Calculated properties

Calculations on the (10-10) face of Fe3CoGa (space group R-3m) with r2SCAN yield a WF of 4.2 eV. Calculations on the (201) surface of Fe13Ir3 (space group P4/mmm) with r2SCAN yield a surface energy per unit area of 2.7 J m⁻². Calculations on Ge2Te3 (space group R-3m) with r²SCAN+D4 yield a ΔHf of 0.0 eV atom⁻¹. With r2SCAN, we obtain for ordered ZnTe0.2Se0.8 (space group R3m) a total magnetic moment per atom of 0.0 μB per atom. With r2SCAN, we obtain for the (10-12) face of Lu5Pb3 (space group P63/mcm) a WF of 3.7 eV. With r²SCAN+U, we obtain for the (10-1) surface of NaVO2 (space group R-3m) an energy of adsorption Ead of H bound to an anion of 0.60 eV. Calculations on the (001) face of PbSi3 (space group P-4m2) with r²SCAN+rVV10 yield a surface energy per unit area of 0.8 J m⁻². With r2SCAN, we obtain for ordered Sr0.25Ca0.75O (space group Cmmm) a shear modulus of elasticity of 74 GPa and an E of 181 GPa. With r²SCAN+rVV10, we obtain for the (11-23) face of Tl6SnBr8 (space group R-3) a surface energy per unit area of 0.2 J m⁻². With HSE06, we obtain for SrHfP2 (space group R-3m) a calculated VBM–CBM gap of 0.0 eV. With r2SCAN, we obtain for Sr3EuRhO6 (space group R-3c) a largest atomic magnetic moment of 6.05 μ_B, a saturation magnetisation μ_0M_s of 0.00 T and an energetic preference for ferromagnetism over the lowest-lying alternative ordering of -3 meV per magnetic atom. Calculations on B20 CoSi (space group P213) with r2SCAN yield a volume per atom of 11 Å³ per atom.